* Hg$_{3}$Dy$_{2}$ in P2$_{1}$/m, (21$\bar{1}$) surface plane: r2SCAN meta-GGA specific surface energy 0.91 J/m²
* Li2Ni12Si7 in P-6, (20-21) surface, no spin: r2SCAN meta-GGA specific surface energy 1.73 J/m²
* Pd$_{2}$Ac$_{5}$O$_{12}$ in C2/m, (310) surface plane: r2SCAN meta-GGA specific surface energy 0.94 J/m²
* SnZrTe in P4/nmm, (001) surface plane: r2SCAN+rVV10 specific surface energy 0.56 J/m²
* Nb$_{25}$Ba$_{4}$O$_{40}$ in P2/m, (100) surface plane: DFT (PBEsol) specific surface energy 1.01 J/m²
* ZrZnN$_{2}$ in Pna2$_{1}$, (210) surface plane: r2SCAN meta-GGA (remark: may be polar) specific surface energy 1.72 J/m²
* YSbO$_{4}$ in P2$_{1}$/c, (001) surface plane: r2SCAN meta-GGA specific surface energy 1.44 J/m²
* ordered Mg$_{0.2}$Hg$_{0.8}$Te in I$\bar{4}$, (100) surface plane: r2SCAN+rVV10 specific surface energy 0.25 J/m²